Computed values

Q: What does DFT (r2SCAN) give for a substitutional chlorine impurity (Cl_O) in an amorphous oxide of Ga and Zn in the atomic ratio 2:1 (remark: a learned potential made the glass; not checked against measurements; some of its traps are shallow in r2SCAN, and may ionise in a larger cell)?
A: The σ[ε(+1/-1)], site-to-site is 0.34 eV.

Q: What does rev-vdW-DF2//r2SCAN+rVV10 give for the ligand transfer F* + Ga(CH3)3 → CH3* + GaF(CH3)2, which hands CH3 to a top Sn atom (originally bonded to 6 F) on SnF4(001) surface (1.65 nm² surface cell) (remark: r2SCAN+rVV10 missed its lab check on barriers; its electronic state is in doubt)?
A: The intrinsic activation energy (relative to the adsorbed reactant) is 0.53 eV.

Task: estimate the ωB97M-V//r2SCAN+rVV10 result for the reaction Sr(TMEDA)* + 2 F* → Sr vacancy + SrF2(TMEDA)(g) (TMEDA = tetramethylethylenediamine) at a top Sr atom (originally bonded to 7 F) on SrF2(111) surface (1.29 nm² surface cell) (remark: not checked against measurements).
Answer: E_des(etch product) 6.33 eV

Q: What does r2SCAN+rVV10 with HSE06 band edges give for P replacing Bi in monoclinic BiSbTe3 (space group P2/m, no. 10) (chemically ordered alloy, elemental reservoirs (Δμi = 0 for all species)) (remark: an unsure finite-size correction; not checked against measurements)?
A: The formation energy for EF in the middle of the band gap is 1.28 eV and the stable charge state q at midgap EF is 0.00 e.

Task: estimate the CCSD(T)//ωB97X-D3(BJ) result for the gas-phase silylation reaction GaF3 + Si2Cl6 → Ga(SiCl3)F2 + SiCl3F (remark: not checked against measurements).
Answer: reaction enthalpy ΔHr (298 K) -96.6 kJ/mol

Q: What does DFT-PBEsol give for Mg diffusion along the Σ3 (112)[1-10] symmetric tilt grain boundary in fcc Al (remark: the same calculation in r2SCAN missed its lab check)?
A: The Arrhenius activation energy for diffusion along [1-10], including any point-defect formation term is 0.97 eV and the Arrhenius activation energy for diffusion along [11-1], including any point-defect formation term is 1.25 eV.

Q: What does r2SCAN+rVV10 give for the reaction W-O + H2O → W-OH + H-O of one molecule with one W-O bond in amorphous WO3 (at one 1.83 Å bond picked as typical, with the attacked W bonded to 6 O, and the leaving O to 2 W at an angle of 112° to the bond) (remark: this method missed its lab check on reaction energies; a learned potential made the glass; its cells are open ones, with large voids; the search is unsure in glasses with a metal; the attacked bond doesn't fully break)?
A: The net reaction energy E_rxn (reference: molecule in vacuum and empty glass matrix, negative values favorable) is -0.06 eV.

Q: What does hybrid DFT (HSE06) give for the complex formed by K at an interstitial site and B replacing Si in alpha-quartz silicon dioxide (most favourable atomic arrangement for each defect charge) (remark: the supercell may bias an open shell's anisotropy; depends on the cell's size; not checked against measurements)?
A: The Fermi level above EV at which the stable charge state changes between +1 and 0, for a hydrostatic volume change of -1.5% is 1.437 eV, the Fermi level above EV at which the stable charge state changes between +1 and 0, for the lowest-energy defect orientation at -1% strain under uniaxial stress along [100] is 1.479 eV and the Fermi level above EV at which the stable charge state changes between +1 and 0, for the lowest-energy defect orientation at +1% strain under uniaxial stress along [100] is 1.494 eV.

Q: What does rev-vdW-DF2 give for Al(acac) adsorbed on Al-terminated Ni2Al3(10-11) (acac: acetylacetonate) (remark: this method missed its lab check)?
A: The formation energy referenced to solid Al and gas-phase CH4, H2O and H2 is 2.35 eV.

Task: estimate the r2SCAN with half a core hole result for an O atom (of a hydroxyl; neighbours Ga at 1.89 Å (which has 5 O), In at 2.22 Å (6 O); H at 0.995 Å; 0.99 Å from the defect) at interstitial H (charge +1; as a hydroxyl; nearest metals Ga at 2.4 Å, Ga at 2.5 Å, In at 2.6 Å, In at 2.9 Å and In at 3.1 Å) in amorphous indium-gallium oxide (1:2 In:Ga) (remark: such values missed their lab check; a learned potential made the glass).
Answer: O K-edge absorption onset shift relative to the same atom without the defect 1.06 eV and shift in the center of gravity of the O K-edge absorption relative to the same atom without the defect 1.54 eV

Q: What does HSE06 on r2SCAN geometries give for an O atom (neighbours Ga at 1.89 Å (which has 3 O), Ga at 1.90 Å (4 O), Ga at 1.92 Å (4 O); 2.17 Å from the defect) at an O vacancy holding one H (charge 0; as H on metal; the missing O was bonded to 1 In and 2 Ga; nearest metals Ga at 1.7 Å, In at 1.9 Å, Ga at 2.3 Å, Ga at 3.3 Å and In at 3.4 Å) in amorphous indium-gallium oxide (1:5 In:Ga) (remark: not checked against measurements; a learned potential made the glass; this form is never the stable one in HSE06)?
A: The A_iso(¹⁷O) is -87.0 MHz, the ¹⁷O hyperfine principal value (smallest in magnitude) is -78.0 MHz, the intermediate-magnitude principal value of the ¹⁷O hyperfine tensor is -78.0 MHz and the principal value of A(¹⁷O) with the largest magnitude is -107 MHz.

Q: What does hybrid DFT (HSE06) give for tetragonal (P42/nmc) HfO2 with Sc on 6.25% of the cation sites and V on 6.25% of the cation sites (stress-free, one quasi-random Hf28Sc2V2O64 cell) (remark: not checked against measurements; the tetragonal cell is distorted, and is tetragonal only on average)?
A: The smallest pseudocubic lattice constant is 5.056 Å, the bpc (apc ≤ bpc ≤ cpc) is 5.067 Å and the longest pseudocubic lattice constant is 5.198 Å.

Q: What does B3LYP-D4/C-PCM give for the first intermediate in the aqueous cleavage of the Si-P bond of SiH2(OH)-PH2 (a cluster model of phosphorus-doped silicon) by NH2O⁻ (3 further explicit waters, etchant at 1 mol/L, associative path; at this point: adduct)?
A: The internuclear distance of the scissile Si–P bond to the leaving group is 2.300 Å.

Task: estimate the hybrid DFT (HSE06) result for a Si dangling bond (backed by three Si, a centre of the Pb family) with added S near the interface of Si(001)/SiO2 interface, model 3 (0.9 Å from interface 1 on the Si side) (remark: one site in one model; the passivant also bonds to other atoms; its rebonding leaves an atom further out short of a bond).
Answer: spin-only total magnetic moment of the supercell, charge state +1 0.00 μ_B, shortest bond length of the S atom, to Si, charge state +1 2.097 Å and intrinsic atomic orbital charge, S atom, q = +1 -0.38 e

Task: estimate the rev-vdW-DF2 result for the band of the scissor of BH2 bonded to B (one mode per cell) at the reacting site after the step Si-H* + B2H6 → Si-B2H5* + H2 on Si(100)-(2×1) with the dangling bond of each dimer atom saturated by H (cell area 1.2 nm²) (remark: not checked against measurements; the product may have lower forms).
Answer: infrared band strength per cell for out-of-plane polarisation 4.9 km/mol

Q: What does hybrid DFT (HSE06) give for a Ga vacancy near the interface of Al2O3 on Ga-terminated GaAs(001) (0.1 Å into the GaAs from interface 1, the upper cation-terminated (001) face of GaAs against Al2O3, at a site bonded to 2 As + 3 O) (remark: one site in one model; a metastable level; includes a wider rearrangement of the stack; not converged with the cell's size; this method missed its lab check)?
A: The thermodynamic charge transition level ε(0/-1) referenced to the GaAs valence band maximum is 0.02 eV, the CTL (0/-1) depth below the GaAs CBM is 1.23 eV, the ε(0/-1) − E_VBM, a-Al2O3 is 2.78 eV, the thermodynamic transition level (0/-1), energy below the conduction band minimum of amorphous Al2O3 is 2.66 eV, the thermodynamic charge transition level ε(-1/-2) referenced to the GaAs valence band maximum is 0.87 eV and the CTL (-1/-2) depth below the GaAs CBM is 0.38 eV.

Q: What does DFT (r2SCAN) give for a pair of substitutional manganese (replacing molybdenum) and interstitial hydrogen atoms in cubic Mo (molybdenum) (space group Im-3m, no. 229) (3.62 Å pair in a 108-site cell, 1 host atom common to both first shells, H–Mo coordination number 4) (remark: not checked against measurements; the functionals find different magnetic states; this functional magnetizes the host in some of these cells, perhaps spuriously)?
A: The binding energy (positive for attraction) is 0.041 eV.

Q: What does DFT (r2SCAN) give for F on O's site in amorphous In-Ga-Zn oxide (In:Ga:Zn = 3:1:2) (at an O site originally bonded to Zn at 1.93 Å, Zn at 1.94 Å, In at 2.05 Å) (remark: a learned potential made the glass; not checked against measurements; one site in one model)?
A: The Fermi level, counted upwards from the conduction band minimum, at which the ion takes two electrons and parts into a neutral O vacancy and a distant ion (charge +1) is 0.85 eV.

Task: estimate the DFT (r2SCAN) result for N at an interstitial site in HfZrO4 (hafnium zirconate) (space group Pc, no. 7) (M_tot = 1 μ_B at q = +2, M_tot = 0 μ_B at q = +1, metastable state at q = +1) (remark: from an extrapolated curve; such values missed their lab check).
Answer: Franck–Condon shift dFC in charge state +2, from the geometry of charge state +1 1.26 eV and electron–phonon coupling strength (Huang–Rhys factor) in charge state +2, from the geometry of charge state +1 31

Task: estimate the r2SCAN+rVV10 result for one He atom in amorphous Y2O3 (at one cell's bottleneck, in a ring of 4 Y and 4 O atoms, centred 2.01 Å from the nearest atom of the undisturbed glass, closest contact He to O 2.20 Å) (remark: not checked against measurements; a learned potential made the glass).
Answer: overall permeation barrier along the optimal minimum-energy path (MEP) through the glass, referenced to the isolated gas species 0.66 eV, overall diffusion barrier along the optimal minimum-energy path (MEP) through the glass, referenced to the lowest-energy site 0.52 eV and ZPE-corrected minus uncorrected permeation barrier 0.05 eV

Task: estimate the ωB97X-D3(BJ) result for the transition state of the gas-phase abstraction Ir(EtCp)(CO)2 + O → Ir(cyclo[C(CH2CH2)CHCHCHCH])(CO)2 + OH (triplet path).
Answer: magnitude of the imaginary vibrational frequency 1748 cm-1, r(Ir–O) for the extra bond linking the two reactants 2.42 Å, Mayer bond order of the additional Ir–O bond between the two reactants 0.47, Hirshfeld partial charge summed over the first reactant's atoms 0.35 e and excess of spin-up over spin-down electrons on the first reactant's atoms 1.06

Q: What does RPBE//rev-vdW-DF2 give for the reaction HCN* → CH* + N* on Al-terminated D023-ZrAl3(110)?
A: The forward barrier Ea,fwd, referenced to the adsorbed reactant is 0.61 eV and the TS energy vs. gas-phase reactant is -0.50 eV.

Task: estimate the HISS result for N replacing O in A-type lanthanum(III) oxide (M_tot = 0 μ_B at q = +7, M_tot = 1 μ_B at q = +6, metastable state at q = +7) (remark: it has rearranged away from the named sites; a lower electronic state was found; one charge is never the lowest (negative U); an unsure charge correction; such values missed their lab check).
Answer: full width at half maximum of the emission band at 0 K for electron capture at charge +7 0.53 eV

Task: estimate the HISS result for a V_N–H complex near the SiO2/polar GaN interface (at a depth of 1.3 Å in GaN, measured from interface 1 between its Ga face (0001) and SiO2) (remark: one site in one model; a metastable level in HSE06; the passivant doesn't stay bonded at the defect; includes a wider rearrangement of the stack; the same calculation in HSE06 missed its lab check).
Answer: thermodynamic charge transition level ε(-1/-2) referenced to the GaN valence band maximum 3.67 eV